First-principles data

r2SCAN+rVV10 run on O3 adsorbed on the Pt(111)(2×2)-O surface with O in fcc hollows at 1/4 ML, non-dissociative adsorption, θ = 0.94 nm⁻² (remark: at best metastable, as a reacted form is lower in r2SCAN+rVV10; a bond of the surface opens) finished: shortest O-Pt bond length between adsorbate and surface = 2.01 Å, largest Δr(O–O) upon adsorption = 0.131 Å